Calculated properties

According to HSE06+D3, MnAuNbS4 (P3m1) has an E_f of -0.8 eV per atom.

According to r²SCAN+rVV10, trigonal MgAs2O6 (0001) (P-31m, #162) has a specific surface energy of 1.3 J/m^2.

According to DFT-r2SCAN, SrMo2O6 (P-1) has a crystal density of 5.18 g/cc, an energy relative to the most stable decomposition products of 37 meV per atom, a cohesion energy of 5.86 eV per atom and a Fermi-level density of states of 0.06 per eV per atom.

At the r²SCAN+rVV10 level, orthorhombic AuGaHfS4 (Imma, #74) shows an E_f of -0.8 eV per atom.

According to r²SCAN+U, SrMnO3 (P63/mmc) has a crystal density of 5.61 g/cc and an energy relative to the most stable decomposition products of 16 meV per atom.

According to DFT-r2SCAN, cubic Sc3Ti5Ni8 (Pm-3m, #221) has a crystal density of 6.16 g/cc, an energy relative to the most stable decomposition products of 78 meV per atom, a cohesion energy of 4.90 eV per atom and a Fermi-level density of states of 1.07 per eV per atom.

At the DFT-r2SCAN level, orthorhombic Tb3FeNi2C3 (Cccm, #66) shows a crystal density of 8.22 g/cc and a Fermi-level density of states of 0.208 per eV per atom.

In the lab, VRu (CsCl type, Pm-3m) shows a band gap of 0 eV (a metal, no gap). At the r²SCAN+DMFT at 600 K with a fixed double counting, paramagnetic level, B2 VRu (Pm-3m) (double counting: fixed, bands: r2scan, kelvin: 600) shows an energy gap from paramagnetic DMFT of 0.0 eV, a DMFT quasiparticle mass enhancement m*/mb of 1.30, a linear specific-heat coefficient γ (DMFT, per f.u.) of 9.5 mJ/(mol K²), a maximum single-axis long-lived local moment of the paramagnetic phase from DMFT of 0.40 μB and a max. local √⟨m_z²⟩ (DMFT) of 1.86 μB.

At the DFT-HSE06 level, cubic Zn8Se7S (F-43m, #216) (carriers: both) shows a minimum vertical separation between the two lowest conduction bands near the CBM (HSE06, up to 5 eV) of 1.15 eV, a minimum effective mass of holes over all directions at the HSE06 level of 0.69 m0, a largest principal hole effective mass (HSE06) of 0.69 m0, an assured DOS mass md* for holes from HSE06 of 1.05 m0, a Nv*K* for holes (HSE06) of 1.9 and an assured HSE06 complexity factor for holes of 1.9.

According to DFT-r2SCAN, orthorhombic Ra2Sn (Pnma, #62) has a net spin moment of 0.0 μ_B/atom.

According to r²SCAN+D4, monoclinic La4SbO4I (201) (P2/m, #10) has a specific surface energy of 0.6 J/m^2.

At the DFT-r2SCAN level, rhombohedral ScRhW3O12 (R-3, #148) shows a computed Eg of 2.4 eV.